DFT results

Formula & Space group & Case & Method & Remark & Result \\
\hline
Ca2Au3InGa4 & P-4m2 & neutral Ca interstitial, 30-atom cell, from the pure elements & hybrid DFT (HSE06) & doubtful: it includes the strain energy of another functional's geometry & formation energy 1.65 eV \\
Ti4N2PSb & P-6m2 & O substituting for P, 1 in 4 & DFT (r2SCAN) & - & density of states within about 0.4 eV of the Fermi level 0.539 states/eV per atom \\
Cs2TlMnCl6 & #225 & neutral thallium-on-cesium antisite (TlCs), 40-atom supercell, elemental reference states & r2SCAN+rVV10 & - & formation energy 2.77 eV \\
La2AuP2O & #12 & (110) face, slab thickness = 11.9 Å & DFT (PBEsol) & - & surface energy 1.17 J/m2 \\
VSnS2Se2 & #8 & iodine on the selenium site (I(Se)) (next to 1 Sn and 2 V), 1 in every 12 substituted & DFT (r2SCAN) & - & density of states within about 0.4 eV of the Fermi level 0.314 states/eV per atom; spin polarisation near the Fermi level 72.21 %; net spin moment of the cell 6.928 μB; largest spin moment on one atom 1.498 μB \\
SbTe5 & #10 & phosphorus on the antimony site (PSb), 1 in every 4 substituted & hybrid DFT (HSE06) & doubtful: the cells may differ in a second way, such as a distortion that only some of them made, so their differences needn't come from the stated change & substitution energy 0.31 eV \\
Pt5Ge & C2/m & neutral Pt vacancy (next to 2 Ge and 10 Pt), 36-atom cell & DFT (r2SCAN) & - & density of states within about 0.4 eV of the Fermi level 0.730 states/eV per atom \\
NbZn2Ga & #123 & neutral zinc-on-niobium antisite (ZnNb), supercell size: 32 atoms & HISS & - & density of states within about 0.4 eV of the Fermi level 0.208 states/eV per atom \\
ZrI2Cl & #38 & tellurium on the iodine site (TeI) (site 2 of 3), 1 in every 16 substituted & r2SCAN+D3(BJ) & - & lattice constant a 6.385 Å; lattice constant b 12.33 Å; lattice constant c 7.324 Å; mean distance from the doped site to its 2 nearest neighbours 2.774 Å; change in volume per atom -0.516 % \\
CaMgAl4 & #216 & cadmium on the aluminum site (CdAl), with 3.12% cadmium & HISS+SOC & - & density of states within about 0.4 eV of the Fermi level 0.405 states/eV per atom \\
TaNbMo12 & #148 & - & DFT (PBEsol) & - & density of states within about 0.4 eV of the Fermi level 0.563 states/eV per atom; shear modulus (Hill average) 119.0 GPa; Young's modulus (Hill average) 311.2 GPa; elastic constant C11 420.4 GPa; elastic constant C12 183.8 GPa; elastic constant C13 202.5 GPa \\
TaNiSi & #166 & (10-11) face, slab thickness = 6.6 Å & HSEsol & - & calculated band gap 0.00 eV \\
Fe3Ge & #225 & chromium on the iron site (CrFe) (next to 8 Fe), 1 in every 24 substituted & DFT (PBEsol) & doubtful: the cell isn't fully relaxed & substitution energy 0.45 eV \\
Ta4ZnC2P & P-6m2 & Si substituting for C, 1 in 8 & DFT (PBEsol) & - & density of states within about 0.4 eV of the Fermi level 0.323 states/eV per atom \\
Ca2HfTaN4 & #10 & neutral interstitial nitrogen (N(i)), 32-atom supercell, elemental reference states & DFT (r2SCAN) & - & formation energy 2.66 eV \\
YSO & #64 & (110) face, slab thickness = 5.1 Å & DFT-LDA & - & ionization potential 4.83 eV \\